Computed values

N12 gives Cs4TiO4 (C2/m) (remark: doubtful) a hole mass (harmonic mean over directions) of 6.321 m_e. AM05 predicts that ZnGeF6 (P-31c) (remark: doubtful) has a hole mass (harmonic mean over directions) of 4.567 m_e. BEEF-vdW gives Cs2ZnSi (Cmcm) ((001) biaxial strain, ε = -2%) a hole mass (harmonic mean over directions) of 0.610 m_e, an energy relative to the unstrained cell of 2.557 meV/atom and a mean in-plane stress, positive in tension of -0.482 GPa. rev-vdW-DF2 gives ZnTe (R-3m) a hole mass (harmonic mean over directions) of 0.388 m_e, a shear modulus (Hill average) of 14.70 GPa, a Young's modulus (Hill average) of 36.74 GPa, an elastic constant C11 of 73.78 GPa and an elastic constant C12 of 22.42 GPa. Measurements on ZnTe (F-43m) find a shear modulus of 23.5 GPa and a Young's modulus of 61 GPa (literature aggregate value). Measurements on ZnTe (zincblende, F-43m) find a hole mass of 0.65 m_e (300 K). PBEsol+D3(BJ) predicts that a sheet of InSe (+1.6% uniaxial strain along a shortest lattice vector) has a hole mass (harmonic mean over directions) of 3.943 m_e, an energy relative to the unstrained cell of 1.090 meV/atom and a uniaxial stress, positive in tension of 0.810 N/m. SCAN predicts that BaSiO3 (R-3m) (+1.5% biaxial strain in the (0001) plane, other dimensions held) has a hole mass (harmonic mean over directions) of 1.867 m_e. rev-vdW-DF2 gives MoS3 (Pnma) ((001) biaxial strain, ε = -1.2%) a hole mass (harmonic mean over directions) of 0.796 m_e, an energy relative to the unstrained cell of 1.420 meV/atom and a mean in-plane stress, positive in tension of -0.685 GPa. mBJ predicts that Al2Si2O7 (P2_1/m) has a hole mass (harmonic mean over directions) of 2.422 m_e.